Computed values

Within HSE06, the (100) surface plane of CdSnZn2Te4 (C2/m) (6.8 Å thick film) is found to have a theoretical E_gap of 0.00 eV.
Within vdW-DF3-opt2, Mg7CuPb4 (Fd-3m) (far configuration) (remark: doubtful: it includes the strain energy of another functional's geometry) is found to have an E_int of the pair (< 0 for attraction) of 0.053 eV.
A Va_{Tl}^× center in TlGeF2Br (P-1) (pure-element reservoirs, 30-atom supercell) was studied in r2SCAN+rVV10, where its formation energy equals 2.58 eV.
ordered LaTe0.75S1.25 (P2) was studied in PBEsol, where its volume equals 25.3 Å^3/atom.